formula & space group & system & functional & result \\
\hline
Nb6Pd5Au & Immm & - & DFT (r2SCAN) & Bader volume averaged over Nb sites 14.5 Å^3; Bader volume averaged over Pd sites 17.7 Å^3; Bader volume averaged over Au sites 20.0 Å^3 \\
triclinic C₆H₁₈MnN₄Se₃Sn & P1̄ & - & r²SCAN+rVV10 shifted to the HSE06 gap & calculated absorption onset relative to the band gap 0.09 eV; E_onset (direct absorption, α = 10/μm) 3.69 eV; α at 589 nm (direct transitions only) 0.00 per μm; ideal solar cell efficiency for a 0.5 μm thick absorber with direct absorption only 9.8 % \\
monoclinic K₂SrI₂Br₂ & C2/m & - & r²SCAN+rVV10 shifted to the HSE06 gap & E_onset (direct absorption, α = 1/μm) 4.99 eV; calculated absorption onset relative to the band gap 0.33 eV; E_onset (direct absorption, α = 10/μm) 5.76 eV; α at 589 nm (direct transitions only) 0.00 per μm; ideal solar cell efficiency for a 0.5 μm thick absorber with direct absorption only 0.0 % \\
cubic EuC₁₀ & Im3̄ & - & DFT (r2SCAN) & electric field gradient Vzz at Eu -5.59 ×10²¹ V/m²; quadrupole asymmetry parameter for europium 0.65; magnitude of e²qQ/h at the Eu site 122 MHz; highest Eu NQR frequency 34.3 MHz \\
tetragonal LiSr₂Pt₄Si₃ & P4̄m2 & - & DFT (r2SCAN) & CIE L* 76; CIELAB a* 1; CIE b* 5; colour coordinate C* (CIELAB) 5 \\
La8Ge5Sb & I-4 & - & DFT (r2SCAN) & elastic constant C16 2.3 GPa \\
cubic Ra₂MgMoO₆ & Fm3̄m & - & DFT (r2SCAN) & molybdenum 4d occupation number per atom 3.4; occupied Mo 4d band centre relative to the VBM -3.71 eV; oxygen 2p occupation number per atom 5.1; occupied O 2p band centre relative to the VBM -1.76 eV \\
triclinic K₄InO₃ & P1̄ & - & DFT (r2SCAN) & oxygen 2p occupation number per atom 5.2; occupied O 2p band centre relative to the VBM -1.52 eV \\
triclinic BaN₄ & P1̄ & - & DFT (r2SCAN) & wavelength of the reflectance dip 410 nm; minimum reflectance of the dip 23 % \\
trigonal Ni₂CoS₃ & P3m1 & - & DFT (r2SCAN) & nickel 3d density of states at the Fermi energy per eV per nickel atom 0.72; cobalt 3d density of states at the Fermi energy per eV per cobalt atom 0.20; sulfur 3p density of states at the Fermi energy per eV per sulfur atom 0.35 \\
triclinic Cu₂Mn₃Sn(PO₄)₆ & P1 & 119Sn nuclear gamma resonance (NGR) spectrum & DFT (r2SCAN) & tin isomer shift referenced to SnO₂ or CaSnO₃ -0.21 mm/s; tin quadrupole splitting Δ 0.74 mm/s; electric field gradient Vzz at Sn -8.62 ×10²¹ V/m²; quadrupole asymmetry parameter for tin 0.46 \\
tetragonal Hf₄CoGe & P4/mcc & - & DFT (r2SCAN) & plasma frequency ωp 2.64 eV; RMS Fermi velocity 2.05 ×10⁵ m/s; product of resistivity and mean free path 17.6 ×10⁻¹⁶ Ω m²; smallest intraband plasma frequency 2.25 eV; largest principal value of ωp 3.29 eV; product of resistivity and electron mean free path along the most favourable axis 13.6 ×10⁻¹⁶ Ω m² \\